DFT results

With DD-r2SCANH, we obtain for Te substituting for Cl (site 1 of 2) in Rb4Cl3Br (space group I4/mmm) (1 in 15) (remark: doubtful) a calculated widest gap in the density of states around EF of 3.700 eV.
Calculations on the (10-10) surface of Ba3FeSb2O6 (space group P-3m1) (15.0 Å film) with DFT-r2SCAN (remark: not the ground state) yield a WF of 2.87 eV.
With DFT-PBEsol, we obtain for a neutral Cd vacancy in CdZn3Te4 (space group P-4m2) (32-atom cell, from the pure elements) an E_form of 2.14 eV.
With DFT-HSE06, we obtain for Zn-site Hg (HgZn) (next to 3 S and 1 Te) in Zn4SSeTe2 (space group R3m) (1 in every 16 substituted) a calculated widest gap in the density of states around EF of 1.228 eV and a calculated E_LUMO − E_HOMO of 1.228 eV.
With PET-OMat-S (machine-learned potential), we obtain for Ti4VPd3 (space group P4/mmm) (remark: without LO-TO splitting) a highest Γ-point phonon frequency of 311 cm-1.
Calculations on BaAg2GeS4 (space group I222) with HISS yield a calculated lowest direct band-gap energy E_dir of 2.351 eV.
With DFT-HSE06, we obtain for In2Al3PAs4 (space group P1) a calculated widest gap in the density of states around EF of 1.898 eV and a calculated E_LUMO − E_HOMO of 1.898 eV.
With PBEsol+DMFT, we obtain for a neutral vacant Nb site (VNb) in NbTeBr3 (space group P2/c) (supercell of 40 atoms) a long-time d-shell moment in the paramagnet (maximum over sites) of 0.404 μB and a largest unscreened (instantaneous) d-shell local moment of 1.650 μB.
With DFT-HSE06, we obtain for ZnCdSn2Sb4 (space group I-4) an average electron effective mass of 0.02 m_0.
Calculations on Sr3MnSnO7 (space group I4mm) with PET-OMat-S (machine-learned potential) (remark: not the ground state) yield an atomic volume of 13.8 Å3/atom.
Calculations on FeIr4Co3 (space group I4/mmm) with DFT-PBEsol yield a N(E) within ~0.4 eV of EF of 1.301 states/eV per atom, a spin polarisation in the vicinity of the Fermi level of 2.01 % and a largest on-site spin moment of 2.025 μB.
With vdW-DF3-opt1, we obtain for La4Y4Sc (space group I4/mmm) (remark: doubtful: it includes the strain energy of another functional's geometry) a heat of formation of 0.05 eV per atom.